Crystal; System; Theory; Remark; Infrared intensity (per cell, field normal to the surface) [km/mol]
α-cristobalite SiO2(101) with a single-silanol density of 4.9 nm⁻²; "band of the rock of CH3 bonded to Si (mixed with the antisymmetric Si-C stretch of CH3 bonded to Si; the 3rd highest in wavenumber of 3 such; 2 modes per cell) at the reacting site before the step O-SiMe3* + MoO2Cl2 → O-MoO2Cl* + SiMe3Cl (earlier: SiMe3(NMe2) binds at O-H and loses NMe2 as HNMe2), slab model with a cell area of 1.6 nm²"; rev-vdW-DF2; "not checked against measurements; less sure, as it couples to atoms that were held"; 0.4